Computed values

[HSE06-D3(BJ)//r2SCAN+rVV10] Si(100)-(2×1), with one H on each dimer atom, etch step (*Si)Si(OH)3 + H2O2(g) → *Si(OH) + Si(OH)4(g) (H2O2 breaking the last Si-Si back bond; once the site has reacted with 2 H2O), 1.18 nm² cell (remark: not checked against measurements): adsorption energy before reaction (negative if bound) = -0.44 eV, reaction energy (from the separated reactants to the separated products) = -4.89 eV, reaction energy (from the separated reactants to the adsorbed products, before desorption) = -5.58 eV, desorption energy of the gaseous product = 0.69 eV
[r2SCAN+rVV10] amorphous SiO2 surface bearing 4.1 OH per square nanometre, etch step (*O)2Si(OH)2 + HCl(g) → (*O)2SiCl(OH) + H2O(g) (HCl replacing OH), at a site where one Si atom starts bonded to O at 1.60, O at 1.63, O at 1.64, O at 1.64 Å, 1.45 nm² cell (remark: not checked against measurements; one patch of a glass that a learned potential made; one site of one small amorphous model; the surface is metastable, as it has a lower form): adsorption energy before reaction (negative if bound) = -0.33 eV, reaction energy (from the separated reactants to the separated products) = 0.32 eV, reaction energy (from the separated reactants to the adsorbed products, before desorption) = 0.17 eV, desorption energy of the gaseous product = 0.15 eV
[rev-vdW-DF2//r2SCAN+rVV10] Si0.5Ge0.5(100)-(2×1), with one F on each dimer atom, etch step (*Ge)2(*SiF)GeF + F2(g) → (*Ge)(*SiF)GeF2 + *GeF (F2 breaking the Ge-Ge back bond), 1.22 nm² cell (remark: not checked against measurements; one random arrangement of the alloy): adsorption energy before reaction (negative if bound) = -0.15 eV, reaction energy (from the separated reactants to the product) = -5.52 eV